We ran HSE06 on r2SCAN+rVV10 geometries on anatase-phase TiO2 in which 1 Be and 1 W replace Ti atoms in a cell of 16 formula units (lowest-energy configuration found, zero stress, space group P1) (remark: not checked against measurements) and found that its calculated E_gap is 3.6 eV.

When calcium and niobium co-doped GaN, hexagonal BN-like polymorph with planarity enforced, 33.3% and 16.7% of cation sites respectively (σ = 0, single SQS configuration, Ga24Ca16Nb8N48) is calculated with PBEsol (remark: the same calculation in HSE06 missed its lab check), the calculated E_gap (counting any defect levels) is 1.1 eV.

When polar o-HfO2 with 6.25% of the cations replaced by Ba and 3.12% of the O sites left vacant as compensation (εxx = εyy = 0% referred to the polar phase's (001) plane, this phase's own lowest-energy orientation, one SQS realization, Hf30Ba2O62) is calculated with HSE06 on r2SCAN+rVV10 geometries (remark: not checked against measurements), the calculated E_gap (counting any defect levels) is 5.4 eV.

When t-phase HfO2 (space group P42/nmc) with 6.25 cation% Y and 3.12 cation% W (σ = 0, single SQS configuration, Hf29Y2WO64) is calculated with LDA (remark: not checked against measurements; the tetragonal cell has distorted in this method), the calculated E_gap (counting any defect levels) is 2.9 eV.

When polar o-Hf0.75Zr0.25O2 with 3.12% of the cations replaced by Ba and 1.56% of the O sites left vacant as compensation (σ = 0, single SQS configuration, Hf23Zr8BaO63) is calculated with HSE06 on r2SCAN+rVV10 geometries (remark: not checked against measurements), the calculated E_gap (counting any defect levels) is 5.4 eV.

We ran HSE06 on r2SCAN+rVV10 geometries on polar o-HfO2 with 12.5% of the cations replaced by Ho and 3.12% of the O sites left vacant as compensation (fully relaxed, one Hf28Ho4O62 SQS, lowest unconstrained polarization switching pathway found for 32 f.u.) (remark: 4f levels left out) and found that its calculated E_gap (at the transition state) is 5.6 eV.

When the HfSSe-on-HfSe2 bilayer, AbC BcA stacked, with the HfSSe layer ordered S-Hf-Se upward (stacking sequence read from the bottom up, capital letters denote anions, lattice-matched by strain) is calculated with HSE06 on r2SCAN+rVV10 geometries (remark: not checked against measurements), the calculated E_gap is 1.1 eV.

We ran HSE06 on r2SCAN+rVV10 geometries on Sc/Mo co-substituted Pca2₁ HfO2 (Sc on 12.5% of cation sites, Mo on 6.25% of cation sites) (zero stress, single Hf26Sc4Mo2O64 SQS, homogeneous polarization switching via Pbcm, O ions crossing the cation planes) and found that its calculated E_gap (at the transition state) is 2.5 eV.

We ran HSE06 on r2SCAN+rVV10 geometries on perovskite-phase BaZrO3 with Sn occupying 2 of the Zr sites in 8 formula units (SQS, no configurational averaging, zero stress, space group: P4/mmm) (remark: not checked against measurements; its symmetry isn't settled) and found that its calculated E_gap is 4.9 eV.

We ran HSE06 on r2SCAN+rVV10 geometries on zinc and molybdenum co-doped GaN, hexagonal BN-like polymorph with planarity enforced, 37.5% and 12.5% of cation sites respectively (σ = 0, single SQS configuration, Ga24Zn18Mo6N48) (remark: this method missed its lab check; a structure wasn't relaxed in its final electronic state; an electronic state is unsure; a structure has almost no gap, so the k-mesh may be too coarse) and found that its calculated E_gap (counting any defect levels) is 0.5 eV.

When the P21/c monoclinic phase of HfO2 with Al dopants on 6.25% of cation sites and P co-dopants on 6.25% (σ = 0, single SQS configuration, Hf28Al2P2O64) is calculated with HSE06 on r2SCAN+rVV10 geometries (remark: not checked against measurements), the calculated E_gap (counting any defect levels) is 5.8 eV.

When a rutile cell of 12 TiO2 formula units in which 2 Zn and 4 Ta occupy Ti sites (lowest arrangement found, stress-free, space group Cmmm) is calculated with DD-PBE0 on r2SCAN+rVV10 geometries (remark: not checked against measurements), the calculated E_gap is 3.6 eV.

When a parallel bilayer of CdCl2 on SnSe2 in AbC BcA stacking (sites lettered from the bottom, anions in capitals, strained to a common lattice) is calculated with HSE06 on r2SCAN+rVV10 geometries (remark: not checked against measurements), the calculated E_gap is 1.5 eV.

When GaN (wurtzite), Mg content 16.7% and Zr content 16.7% of cation sites (biaxially strained (+2%) (0001) film, single Ga32Mg8Zr8N48 SQS, coherent polarization reversal through the layered hexagonal phase) is calculated with HSE06 on r2SCAN+rVV10 geometries, the calculated E_gap (at the transition state) is 2.4 eV.

We ran LDA on the SnSSe-on-ZrS2 bilayer, AbC BcA stacked, with the SnSSe layer ordered S-Sn-Se upward (stacking sequence read from the bottom up, capital letters denote anions, lattice-matched by strain) (remark: not checked against measurements) and found that its calculated E_gap is 0.6 eV.

We ran DD-PBE0 on r2SCAN+rVV10 geometries on a rutile cell of 12 TiO2 formula units in which 2 Zn and 4 Sb occupy Ti sites (lowest arrangement found, stress-free, space group Cmmm) (remark: not checked against measurements) and found that its calculated E_gap is 3.3 eV.

We ran HSE06 on r2SCAN+rVV10 geometries on Sr4Sn3O10 in No. 14 (remark: the Ruddlesden-Popper cell can't hold tilts that may lower it) and found that its calculated E_gap is 4.0 eV.

When zinc blende GaN with Be on 12.5% of the cation sites and Ge on 12.5% of the cation sites (stress-free, one quasi-random Ga36Be6Ge6N48 cell) is calculated with r2SCAN (remark: the same calculation in HSE06 missed its lab check), the calculated E_gap (counting any defect levels) is 2.3 eV.

When a bilayer of GaSe-type Ga2SSe (Se-Ga-Ga-S from the bottom) on PtSe2 in AbC AbbA stacking (stacking sequence read from the bottom up, capital letters denote anions, lattice-matched by strain) is calculated with r2SCAN+rVV10 (remark: not checked against measurements), the calculated E_gap is 1.4 eV.

We ran DD-PBE0 on r2SCAN+rVV10 geometries on rock-salt MgO with 2 Sc for Mg and 2 N for O in 16 formula units (lowest arrangement found, stress-free, space group Fmmm) (remark: not checked against measurements) and found that its calculated E_gap is 6.5 eV.

We ran HSE06 on r2SCAN+rVV10 geometries on polar orthorhombic Hf0.5Zr0.5O2 (space group Pca2_1) with 3.12% of the cations replaced by Sc and 1.56% of the anions replaced by H (σ = 0, single SQS configuration, Zr16Hf15ScO63H) (remark: not checked against measurements) and found that its calculated E_gap (counting any defect levels) is 5.7 eV.

When calcium and titanium co-doped AlN, hexagonal BN-like polymorph with planarity enforced, 8.33% and 8.33% of cation sites respectively (εxx = εyy = +2% referred to the wurtzite phase's (0001) plane, one SQS realization, Al40Ca4Ti4N48) is calculated with PBEsol (remark: the same calculation in HSE06 missed its lab check), the calculated E_gap (counting any defect levels) is 1.0 eV.

We ran HSE06 on r2SCAN+rVV10 geometries on La/Ta co-substituted Pca2₁ Hf0.5Zr0.5O2 (La on 6.25% of cation sites, Ta on 6.25% of cation sites) ((001) film, 0% biaxial strain, one Hf14Zr14La2Ta2O64 SQS, lowest-barrier unconstrained switching path found, 32 f.u.) and found that its calculated E_gap (at the transition state) is 5.5 eV.

We ran HSE06 on r2SCAN+rVV10 geometries on wurtzite AlN:Si with 6.25% cation-site substitution and 2.08% of cation sites vacant for charge compensation ((0001)-oriented film at 0% biaxial strain, single Al44Si3N48 special quasirandom structure) (remark: this method missed its lab check) and found that its calculated E_gap (counting any defect levels) is 4.0 eV.